r2SCAN+D3(BJ) run on ScHf3Te8 in C2/m, 2D form, 2L (remark: doubtful) finished: work function = 5.5 eV
SOGGA run on Sc3Ir2Cu in P4/mmm, neutral scandium monovacancy (V_Sc) (8-fold site), 24 atoms per supercell finished: density of states within about 0.4 eV of the Fermi level = 0.509 states/eV per atom
LDA run on LiCdTi2Al2Ga2 in Fmm2 finished: density of states within about 0.4 eV of the Fermi level = 0.394 states/eV per atom
HSE06 run on LaY5PSb5 in Cm (remark: doubtful: it includes the strain energy of another functional's geometry) finished: energy of mixing from La6PSb5 and Y6PSb5 in the C2/m structure = 6.013 meV/atom
r2SCAN+rVV10 run on PtNiCu3 in Imm2, (010) surface plane, t_film = 3.5 Å finished: work function = 4.8 eV
PBEsol+U run on orthorhombic lanthanum titanium trioxide finished: density of states within about 0.4 eV of the Fermi level = 0.444 states/eV per atom
HSEsol run on Ti4CuGa5 in P4/m, (101) surface plane, t_film = 13.1 Å (remark: doubtful: it includes the strain energy of another functional's geometry) finished: surface energy = 2.4 J/m2
r²SCAN run on SrPd6In6 in C2/m, neutral indium monovacancy (V_In) (site 1 of 3), 26 atoms per supercell finished: mean outward shift of the defect site's first shell of neighbours = -0.030 Å, largest shift of a host atom = 1.677 Å
r²SCAN run on NbNiTe5 in P21/m, Co substituting for Ni, 1 in 4 finished: density of states within about 0.4 eV of the Fermi level = 0.356 states/eV per atom
HSE06 run on Ca2LaSbO6 in P21/c, (001) surface plane, t_film = 8.2 Å (remark: doubtful: the cells may differ in a second way, such as a distortion that only some of them made, so their differences needn't come from the stated change) finished: surface energy = 1.1 J/m2
r²SCAN run on Pd2Se3 in R-3c, tellurium substitutional on selenium (Te_Se), 1-in-24 replacement finished: substitution energy = 0.1 eV
GGA-PBEsol run on Ru2NiCu in P4/mmm, iron substitutional on copper (Fe_Cu), 1-in-9 replacement (remark: doubtful) finished: net spin moment of the cell = 1.708 μB
r2SCAN+D3(BJ) run on Y4O in Pm-3m, nitrogen substitutional on oxygen (N_O), 1-in-8 replacement finished: density of states within about 0.4 eV of the Fermi level = 1.169 states/eV per atom
r²SCAN run on Y5ScSb6 in C2/m, tin substitutional on antimony (Sn_Sb) (site 2 of 2), 1-in-18 replacement finished: lattice constant a = 7.544 Å, lattice constant b = 13.07 Å, lattice constant c = 7.544 Å, mean distance from the doped site to its 6 nearest neighbours = 3.068 Å, change in volume per atom = 0.073 %
GGA-PBEsol run on ErCoSi2 in Cmcm, (001) surface plane, t_film = 3.9 Å finished: density of states within about 0.2 eV of the Fermi level = 2.371 states/eV per atom, spin polarisation near the Fermi level = -64.50 %, largest spin moment on one atom = 2.467 μB
HSE06 run on YCu4Ga in Cmmm, neutral copper monovacancy (V_Cu) (6-fold site), 36-atom cell, chemical potentials of the pure elements (remark: doubtful: it includes the strain energy of another functional's geometry) finished: formation energy = 0.9 eV
r²SCAN run on CaCO3 in P-1, neutral Ca vacancy, 30-atom cell finished: mean outward shift of the defect site's first shell of neighbours = 0.213 Å, largest shift of a host atom = 0.721 Å
LDA run on ordered Mg0.25Hg0.75Te in P-43m, gallium substitutional on mercury (Ga_Hg), 1-in-12 replacement (remark: doubtful: it includes the strain energy of another functional's geometry) finished: substitution energy = 0.0 eV
HSE06 run on Mg2Zn5Hg3S6Se4 in C2 finished: calculated band gap = 2.1 eV
GGA-PBEsol run on Rb2LiTiCl6 in P-3m1 finished: lowest optical phonon at the zone centre (negative if imaginary) = 41.60 cm⁻¹
r²SCAN run on CuPd5Au6In4 in Fmmm finished: volume = 17 Å³/atom
r²SCAN run on SrIrSi in P213 finished: lattice constant a = 6.480 Å
HSE06 run on HfTiMoCo in F-43m finished: density of states within about 0.4 eV of the Fermi level = 0.474 states/eV per atom
LDA run on Ti6CrGa5 in Immm, (001) surface, 18.0 Å film finished: work function = 4.2 eV